Crystal  Symmetry  Functional  Remark  Result
monoclinic Ti3PdZn6  P2_1/m  r²SCAN  -  mean Ti Bader volume 12.0 Å³; mean Pd Bader volume 17.8 Å³; mean Zn Bader volume 15.8 Å³
hexagonal CrPdAs  P-62m  r²SCAN  -  chromium electric field gradient (V_zz) 0.67 ×10²¹ V/m²; chromium electric field gradient (EFG) asymmetry parameter 0.79; magnitude of the Cr quadrupole coupling constant 2.42 MHz; frequency of the uppermost Cr NQR line 1.33 MHz
orthorhombic KScP2S6  Fdd2  r²SCAN+rVV10  elastically unstable  second-order elastic constant C44 10.5 GPa; second-order elastic constant C55 -5.6 GPa; second-order elastic constant C66 12.1 GPa
monoclinic Na2U2HfSe6  C2/m  r²SCAN+rVV10  -  6d-projected electron count per U site in the occupied bands 2.1; 5f-projected electron count per U site in the occupied bands 3.1; uranium 5f band centre (filled states only, Fermi level at zero) -0.62 eV; 5d-projected electron count per Hf site in the occupied bands 2.6; 4p-projected electron count per Se site in the occupied bands 4.6; selenium 4p band centre (filled states only, Fermi level at zero) -3.58 eV
monoclinic Zr3Ni2Ge4  C2/m  HSE  -  theoretical bandgap energy 0.00 eV
orthorhombic La3Mg4Pd4  Immm  r²SCAN  -  mean La Bader volume 24.0 Å³; mean Mg Bader volume 8.1 Å³; mean Pd Bader volume 36.8 Å³
orthorhombic CaPd5B2  Immm  r²SCAN  -  ε″ (interband, 0.5 eV) 22; ε″ (interband, 0.75 eV) 33; ε″ (interband, 1 eV) 34; ε″ (interband, 1.25 eV) 27; ε″ (interband, 1.5 eV) 30; ε″ (interband, 2 eV) 25
ScFeIn5  P4/mmm  r²SCAN + spin-orbit coupling  -  orbital magnetic moment of iron with spins along c 0.066 μ_B; orbital moment μ_L of Fe for spins parallel to the a axis 0.072 μ_B
cubic TaFeIrAl  F-43m  r²SCAN  -  3p-projected electron count per Al site in the occupied bands 2.5; aluminum 3p band centre (filled states only, Fermi level at zero) -4.16 eV
monoclinic Ni3MnTe8  C2/m  r²SCAN+rVV10  -  first-neighbor distance r(Ni–Te) 2.57 Å; first-neighbor distance r(Mn–Te) 2.66 Å
orthorhombic TiNb2B4  Immm  r²SCAN  -  average volume per atom 10.2 Å³/atom
tetragonal Sr2Pt4As2P  I-4m2  r²SCAN  -  density of states at the Fermi level 0.63 per eV per atom